Calculated properties

Q: What does r²SCAN give for AgTaF6 [P42/mcm]?
A: The ρ is 5.69 g/cm3, the formation energy with respect to competing phases is -41 meV per atom and the cohesive energy is 4.98 eV atom⁻¹.

Task: estimate the HSE result for NiLiF₃ [Pnma, #62].
Answer: calculated lowest direct bandgap 6.24 eV

Q: What does LDA give for Ni₂SiP₃ [Pm, #6]?
A: The ρ is 4.98 g/cm3 and the total density of states (TDOS) at E_F is 0.19 per eV per atom.

Task: estimate the r2SCAN+rVV10 result for Zn₂(OH)₄·5H₂O [P1, #1].
Answer: ΔH_f -1.14 eV atom⁻¹

Task: estimate the r2SCAN+rVV10 result for TlIrS2 [R-3m].
Answer: ρ 9.49 g/cm3, formation energy with respect to competing phases 38 meV per atom and cohesive energy 4.47 eV atom⁻¹

Q: What does r²SCAN give for KUTaO6 [F-43m]?
A: The net magnetization is 0.00 μB per atom.

Task: estimate the r²SCAN result for cubic Laves phase Pd₂Ca.
Answer: ρ 7.45 g/cm3, cohesive energy 4.14 eV atom⁻¹ and total density of states (TDOS) at E_F 0.55 per eV per atom

Q: What does GGA-PBE give for Al₇Ce₂Sb₁₀ [P-4m2, #115]?
A: The net magnetization is 0.00 μB per atom.